First-principles data

compound  symmetry  case  functional  remark  result  observed
SnSiO4  Cmmm  (010) surface, 9.7 Å film  DFT-PBEsol  -  ionization energy 7.02 eV  -
base-centered orthorhombic (BCO) NiTi  -  -  DFT-PBE  doubtful: it includes the strain energy of another functional's geometry  formation energy -0.36 eV per atom  NiTi (CsCl type, Pm-3m): formation enthalpy = -15.9 kcal/mol, or -0.345 eV/atom (298 K)
ordered Ge0.25Si0.75  R-3  -  TPSS  -  density of states within about 0.4 eV of the Fermi level 0.116 states/eV per atom  -
CuFe  P4/mmm  (110) surface, 5.2 Å film  DFT-PBEsol  -  density of states within about 0.2 eV of the Fermi level 1.092 states/eV per atom; spin polarisation near the Fermi level -69.09 %; largest spin moment on one atom 2.899 μB  -
ordered InSe0.75S0.25  Cm  isolated sheet, 1 layer  r2SCAN+D3(BJ)  -  cleavage energy 0.25 J/m²  -
chalcopyrite zinc germanium arsenide  -  -  PET-OMAD-S+D3(BJ) (machine-learned potential)  -  elastic constant C44 49.08 GPa; Poisson's ratio (Hill average) 0.274; longitudinal speed of sound in a polycrystal 4.672 km/s; transverse speed of sound in a polycrystal 2.607 km/s; elastic Debye temperature 309.7 K  transverse speed of sound = 2.73 km/s, Debye temperature = 263 K (from elastic constants)
Ge4TiV  F222  -  optB88-vdW  -  density of states within about 0.2 eV of the Fermi level 0.459 states/eV per atom  -
Pb4SnS4Se  I4mm  (100) surface, 6.4 Å film  DFT-PBE  -  surface energy 0.40 J/m²  -
HSi3  -  isolated sheet, with F for the outermost H  WC  -  electron affinity 5.76 eV  -
ordered Ge0.25Si0.75O2  Immm  -  PBEsol+D3(BJ)  -  calculated widest gap near the Fermi level 3.910 eV; calculated gap between filled and empty levels 3.910 eV  -
Al3As2InSb2  C2  -  DFT-PBEsol  -  lattice constant a 13.33 Å; lattice constant b 6.014 Å; lattice constant c 6.020 Å  -
TaNbP2  Cm  -  r2SCAN+SOC  -  density of states within about 0.4 eV of the Fermi level 0.187 states/eV per atom  -
Al4As3P  P-43m  -  PET-OMat-S (machine-learned potential)  -  shear modulus (Hill average) 41.04 GPa; Young's modulus (Hill average) 103.2 GPa; highest zone-centre vibration of the computed cell 385.3 cm⁻¹; energy of mixing from AlP and AlAs in the F-43m structure 5.017 meV/atom; Poisson's ratio (Hill average) 0.257; Vickers hardness (empirical estimate) 6.198 GPa  -
TaGe2 (tantalum digermanide)  P6222  -  DFT-PBEsol  -  density 11.41 g/cm³; mean distance to the nearest neighbour 2.653 Å; lattice constant a 4.943 Å; lattice constant c 6.732 Å; mean distance from Ge to its 14 nearest neighbours 2.936 Å  density = 11.392 g/cm³ (CrSi2 type, X-ray density), a = 4.95, c = 6.74 Å (hexagonal)
In (indium)  -  slab cut parallel to the (0001) plane, about 14 Å thick, with Ge for the outermost In  DFT (LDA)  doubtful  density of states within about 0.2 eV of the Fermi level 0.526 states/eV per atom  -
C2GeSi2Sn  P3m1  -  DFT-r2SCAN  -  formation energy 0.44 eV per atom  -